Formula & System & Theory & Remark & Trap energy above the monoclinic HfO2 valence band, -1/-2 transition [eV] \\
\hline
vacancy on an O site with 2 Y taking the place of 2 neighbouring Hf near the monoclinic HfO2(001)/a-SiO2 interface & within monoclinic HfO2, 0.2 Å away from interface no. 1 & DFT-HSE06 & one site in one model; a metastable level; this method missed its lab check & 3.27 \\